Relaxed structures from a DFT study of NiCl adsorbed on Si-terminated NiSi2(111) precovered with 15.6 Ni per nm²

They can include metastable forms and reference structures, such as a clean host or a free molecule. Learned potentials proposed many of the starting structures, and made any amorphous part.

A slab (ClNi55Si72), relaxed in rev-vdW-DF2 with the first 54 atoms held:
128
Lattice="11.5344 0 0 -5.7672 9.9891 0 0 0 30" pbc="T T F"
Si 0 2.22 6
Si 3.845 2.22 6
Si 7.69 2.22 6
Si -1.922 5.55 6
Si 1.922 5.55 6
Si 5.767 5.55 6
Si -3.845 8.879 6
Si 0 8.879 6
Si 3.845 8.879 6
Ni 1.922 1.11 6.785
Ni 5.767 1.11 6.785
Ni 9.612 1.11 6.785
Ni 0 4.44 6.785
Ni 3.845 4.44 6.785
Ni 7.69 4.44 6.785
Ni -1.922 7.769 6.785
Ni 1.922 7.769 6.785
Ni 5.767 7.769 6.785
Si 0 0 7.57
Si 3.845 0 7.57
Si 7.69 0 7.57
Si -1.922 3.33 7.57
Si 1.922 3.33 7.57
Si 5.767 3.33 7.57
Si -3.845 6.659 7.57
Si 0 6.659 7.57
Si 3.845 6.659 7.57
Si 1.922 1.11 9.139
Si 5.767 1.11 9.139
Si 9.612 1.11 9.139
Si 0 4.44 9.139
Si 3.845 4.44 9.139
Si 7.69 4.44 9.139
Si -1.922 7.769 9.139
Si 1.922 7.769 9.139
Si 5.767 7.769 9.139
Ni 0 0 9.924
Ni 3.845 0 9.924
Ni 7.69 0 9.924
Ni -1.922 3.33 9.924
Ni 1.922 3.33 9.924
Ni 5.767 3.33 9.924
Ni -3.845 6.659 9.924
Ni 0 6.659 9.924
Ni 3.845 6.659 9.924
Si 0 2.22 10.709
Si 3.845 2.22 10.709
Si 7.69 2.22 10.709
Si -1.922 5.55 10.709
Si 1.922 5.55 10.709
Si 5.767 5.55 10.709
Si -3.845 8.879 10.709
Si 0 8.879 10.709
Si 3.845 8.879 10.709
Si -1.908 3.322 12.285
Si 1.935 3.321 12.292
Si 5.78 3.323 12.284
Si -3.835 6.654 12.289
Si 0.013 6.652 12.281
Si 3.859 6.653 12.293
Si -5.755 9.982 12.283
Si -1.913 9.983 12.289
Si 1.936 9.981 12.285
Ni 0.008 2.203 13.046
Ni 3.864 2.217 13.043
Ni 7.703 2.212 13.037
Ni -1.904 5.547 13.034
Ni 1.929 5.545 13.04
Ni 5.78 5.535 13.043
Ni -3.84 8.876 13.042
Ni 0.011 8.865 13.034
Ni 3.863 8.882 13.046
Si 1.944 1.112 13.932
Si 5.776 1.091 13.92
Si 0.01 4.42 13.922
Si 3.848 4.438 13.932
Si 7.711 4.441 13.92
Si 5.776 7.749 13.932
Si -1.921 7.769 13.919
Si 1.945 7.769 13.922
Si 9.62 1.106 13.965
Si 0.017 2.18 15.397
Si 3.891 2.237 15.408
Si 7.666 2.233 15.352
Si 5.777 5.502 15.409
Si -1.876 5.56 15.379
Si 1.908 5.557 15.39
Si 0.017 8.834 15.38
Si -3.86 8.887 15.392
Si 3.886 8.886 15.398
Ni 1.981 1.121 16.173
Ni 5.775 1.051 16.164
Ni 9.589 1.125 16.236
Ni 0.019 4.396 16.163
Ni 3.818 4.456 16.178
Ni 7.746 4.462 16.164
Ni 5.784 7.713 16.174
Ni -1.937 7.779 16.158
Ni 1.972 7.772 16.163
Ni 7.656 2.239 17.537
Ni 0.005 2.171 17.615
Ni 3.925 2.257 17.641
Ni 5.777 5.461 17.641
Ni -1.886 5.564 17.597
Ni 1.905 5.558 17.611
Ni 0.008 8.841 17.597
Ni -3.863 8.889 17.61
Ni 3.888 8.902 17.616
Si -1.906 3.313 18.048
Si 3.858 0.001 18.082
Si 1.934 3.319 18.104
Si 7.695 6.648 18.088
Si 3.86 6.656 18.099
Si 1.946 9.985 18.061
Si 0.009 6.654 18.297
Si -5.763 9.987 18.323
Si 5.79 3.316 18.616
Ni 1.957 1.117 18.724
Ni 5.796 1.054 18.741
Ni 0.002 4.409 18.72
Ni 7.755 4.44 18.741
Ni 5.777 7.737 18.724
Ni -1.932 7.776 18.727
Ni 1.951 7.782 18.72
Ni 3.824 4.453 18.752
Ni 9.584 1.13 18.901
Ni 7.564 2.289 19.887
Cl 9.1 1.425 21.133

A slab (ClNi55Si72), relaxed in rev-vdW-DF2 with the first 54 atoms held:
128
Lattice="11.5344 0 0 -5.7672 9.9891 0 0 0 30" pbc="T T F"
Si 0 2.22 6
Si 3.845 2.22 6
Si 7.69 2.22 6
Si -1.922 5.55 6
Si 1.922 5.55 6
Si 5.767 5.55 6
Si -3.845 8.879 6
Si 0 8.879 6
Si 3.845 8.879 6
Ni 1.922 1.11 6.785
Ni 5.767 1.11 6.785
Ni 9.612 1.11 6.785
Ni 0 4.44 6.785
Ni 3.845 4.44 6.785
Ni 7.69 4.44 6.785
Ni -1.922 7.769 6.785
Ni 1.922 7.769 6.785
Ni 5.767 7.769 6.785
Si 0 0 7.57
Si 3.845 0 7.57
Si 7.69 0 7.57
Si -1.922 3.33 7.57
Si 1.922 3.33 7.57
Si 5.767 3.33 7.57
Si -3.845 6.659 7.57
Si 0 6.659 7.57
Si 3.845 6.659 7.57
Si 1.922 1.11 9.139
Si 5.767 1.11 9.139
Si 9.612 1.11 9.139
Si 0 4.44 9.139
Si 3.845 4.44 9.139
Si 7.69 4.44 9.139
Si -1.922 7.769 9.139
Si 1.922 7.769 9.139
Si 5.767 7.769 9.139
Ni 0 0 9.924
Ni 3.845 0 9.924
Ni 7.69 0 9.924
Ni -1.922 3.33 9.924
Ni 1.922 3.33 9.924
Ni 5.767 3.33 9.924
Ni -3.845 6.659 9.924
Ni 0 6.659 9.924
Ni 3.845 6.659 9.924
Si 0 2.22 10.709
Si 3.845 2.22 10.709
Si 7.69 2.22 10.709
Si -1.922 5.55 10.709
Si 1.922 5.55 10.709
Si 5.767 5.55 10.709
Si -3.845 8.879 10.709
Si 0 8.879 10.709
Si 3.845 8.879 10.709
Si -1.911 3.323 12.288
Si 1.936 3.324 12.287
Si 5.78 3.324 12.285
Si -3.833 6.651 12.285
Si 0.009 6.654 12.283
Si 3.854 6.654 12.287
Si -5.755 9.98 12.287
Si -1.907 9.98 12.296
Si 1.931 9.984 12.283
Ni 0.02 2.208 13.037
Ni 3.86 2.219 13.042
Ni 7.697 2.215 13.041
Ni -1.914 5.545 13.041
Ni 1.927 5.548 13.038
Ni 5.78 5.542 13.038
Ni -3.837 8.866 13.042
Ni 0.023 8.866 13.049
Ni 3.848 8.876 13.038
Si 1.945 1.097 13.926
Si 5.777 1.096 13.933
Si 9.623 1.116 13.916
Si 0 4.427 13.916
Si 3.853 4.444 13.926
Si 7.703 4.432 13.93
Si -1.906 7.767 13.933
Si 5.768 7.76 13.926
Si 1.938 7.76 13.971
Si 0.044 2.194 15.388
Si 3.863 2.224 15.394
Si 7.683 2.211 15.394
Si 1.894 5.52 15.372
Si 5.8 5.531 15.391
Si -1.918 5.56 15.394
Si -3.839 8.861 15.394
Si 0.03 8.862 15.409
Si 3.856 8.919 15.372
Ni 1.965 1.085 16.17
Ni 5.774 1.087 16.176
Ni 9.633 1.151 16.157
Ni -0.025 4.401 16.157
Ni 7.714 4.426 16.173
Ni 3.853 4.464 16.167
Ni 1.98 7.736 16.245
Ni 5.75 7.75 16.167
Ni -1.899 7.774 16.176
Ni 0.036 2.199 17.611
Ni 3.864 2.228 17.611
Ni 7.694 2.201 17.616
Ni 1.889 5.514 17.582
Ni 5.804 5.528 17.629
Ni -1.904 5.555 17.616
Si 3.835 6.665 17.636
Ni 0.055 8.847 17.633
Ni -3.842 8.859 17.611
Ni 3.86 8.926 17.582
Si -1.903 3.319 18.113
Si -1.895 9.973 18.114
Si 1.948 3.311 18.211
Si 5.78 3.313 18.206
Si -3.824 6.656 18.205
Si 0.023 6.658 18.22
Si -5.738 9.976 18.212
Si 1.935 9.97 18.22
Ni 1.958 1.089 18.735
Ni 5.775 1.092 18.736
Ni 9.63 1.107 18.72
Ni 0.012 4.425 18.72
Ni 7.717 4.424 18.741
Ni 3.861 4.467 18.718
Ni 5.752 7.742 18.718
Ni -1.903 7.771 18.736
Ni 1.998 7.726 18.878
Ni 4.067 6.531 19.829
Cl 2.548 7.408 21.055

A slab (ClNi55Si72), relaxed in rev-vdW-DF2 with the first 54 atoms held:
128
Lattice="11.5344 0 0 -5.7672 9.9891 0 0 0 30" pbc="T T F"
Si 0 2.22 6
Si 3.845 2.22 6
Si 7.69 2.22 6
Si -1.922 5.55 6
Si 1.922 5.55 6
Si 5.767 5.55 6
Si -3.845 8.879 6
Si 0 8.879 6
Si 3.845 8.879 6
Ni 1.922 1.11 6.785
Ni 5.767 1.11 6.785
Ni 9.612 1.11 6.785
Ni 0 4.44 6.785
Ni 3.845 4.44 6.785
Ni 7.69 4.44 6.785
Ni -1.922 7.769 6.785
Ni 1.922 7.769 6.785
Ni 5.767 7.769 6.785
Si 0 0 7.57
Si 3.845 0 7.57
Si 7.69 0 7.57
Si -1.922 3.33 7.57
Si 1.922 3.33 7.57
Si 5.767 3.33 7.57
Si -3.845 6.659 7.57
Si 0 6.659 7.57
Si 3.845 6.659 7.57
Si 1.922 1.11 9.139
Si 5.767 1.11 9.139
Si 9.612 1.11 9.139
Si 0 4.44 9.139
Si 3.845 4.44 9.139
Si 7.69 4.44 9.139
Si -1.922 7.769 9.139
Si 1.922 7.769 9.139
Si 5.767 7.769 9.139
Ni 0 0 9.924
Ni 3.845 0 9.924
Ni 7.69 0 9.924
Ni -1.922 3.33 9.924
Ni 1.922 3.33 9.924
Ni 5.767 3.33 9.924
Ni -3.845 6.659 9.924
Ni 0 6.659 9.924
Ni 3.845 6.659 9.924
Si 0 2.22 10.709
Si 3.845 2.22 10.709
Si 7.69 2.22 10.709
Si -1.922 5.55 10.709
Si 1.922 5.55 10.709
Si 5.767 5.55 10.709
Si -3.845 8.879 10.709
Si 0 8.879 10.709
Si 3.845 8.879 10.709
Si -1.913 3.324 12.283
Si 1.938 3.325 12.282
Si 5.78 3.321 12.287
Si -3.831 6.653 12.287
Si 0.014 6.654 12.287
Si 3.856 6.653 12.29
Si -5.756 9.978 12.282
Si -1.908 9.981 12.289
Si 1.934 9.98 12.287
Ni 0.014 2.212 13.028
Ni 3.856 2.216 13.041
Ni 7.701 2.21 13.04
Ni -1.908 5.545 13.04
Ni 1.932 5.541 13.043
Ni 5.782 5.541 13.037
Ni -3.835 8.872 13.041
Ni 0.015 8.871 13.044
Ni 3.857 8.875 13.043
Si 1.942 1.099 13.926
Si 5.775 1.103 13.931
Si 9.62 1.103 13.928
Si 0.01 4.436 13.928
Si 3.856 4.437 13.927
Si 7.706 4.43 13.924
Si -1.913 7.766 13.931
Si 1.94 7.759 13.935
Si 5.775 7.761 13.927
Si 0.028 2.204 15.33
Si 3.857 2.229 15.397
Si 7.692 2.209 15.393
Si 1.93 5.531 15.4
Si 5.791 5.536 15.385
Si -1.912 5.553 15.393
Si -3.846 8.864 15.396
Si 0.025 8.865 15.397
Si 3.864 8.882 15.4
Ni 1.96 1.088 16.174
Ni 5.771 1.096 16.172
Ni 9.626 1.115 16.177
Ni 0.002 4.426 16.177
Ni 3.873 4.449 16.17
Ni 7.712 4.427 16.166
Ni 1.958 7.748 16.177
Ni 5.773 7.74 16.17
Ni -1.907 7.773 16.172
Ni 0.029 2.204 17.517
Ni 3.838 2.229 17.62
Ni 7.706 2.207 17.614
Ni -1.904 5.542 17.614
Ni 1.919 5.514 17.626
Ni 5.788 5.538 17.607
Ni -3.856 8.88 17.62
Ni 0.024 8.866 17.616
Ni 3.874 8.9 17.626
Si 3.853 6.654 18.107
Si -1.912 9.983 18.122
Si -1.903 3.318 18.154
Si 5.78 3.318 18.166
Si 0.014 6.644 18.198
Si -3.828 6.655 18.168
Si 1.943 9.985 18.201
Si 0.014 0.008 18.3
Si 1.922 3.314 18.303
Ni 5.772 1.103 18.731
Ni 3.864 4.444 18.742
Ni 7.704 4.431 18.735
Ni -1.913 7.768 18.731
Ni 1.946 7.755 18.732
Ni 5.773 7.751 18.742
Ni 1.936 1.102 18.776
Ni 9.638 1.13 18.782
Ni -0.005 4.407 18.782
Ni 0.037 2.2 19.866
Cl -0.178 2.322 21.911
